DFT results

| crystal | system | theory | remark | result |
|---|---|---|---|---|
| amorphous InGaZnO4 of low density (5.53 g/cm³) | In atom (bonded to 5 O; 3.57 Å from the defect) at an O vacancy holding one H (charge -1; as H on metal; the missing O was bonded to 2 In and 1 Zn; nearest metals In at 2.0 Å, In at 2.1 Å, Zn at 2.7 Å, Zn at 3.5 Å and In at 3.6 Å) | HSE06 on r2SCAN geometries | such values missed their lab check, which had only other elements; a learned potential made the glass; it may ionize in a larger cell; metals trap two of the electrons, and in HSE06 such forms are almost never as stable as charge +1; the sign means little, as η is near 1 | ¹¹⁵In NQCC (C_Q) 400 MHz |
| substitutional nitrogen impurity (N_O) in amorphous In-Ga-Zn-O of composition In:Ga:Zn = 3:1:2 | at an O site originally bonded to Ga at 1.85 Å, Zn at 2.02 Å, Zn at 2.05 Å, In at 2.11 Å | DFT-HSE06 | a learned potential made the glass; not checked against measurements, and a related check on crystals missed; one site in one model | V_O filling energy per ½N2 (charge 0 vacant, -1 occupied, ε_F at the CBM, negative if energy is released) 1.05 eV; V_O filling energy per ½N2 (charge +2 vacant, -1 occupied, ε_F at the CBM, negative if energy is released) 1.65 eV |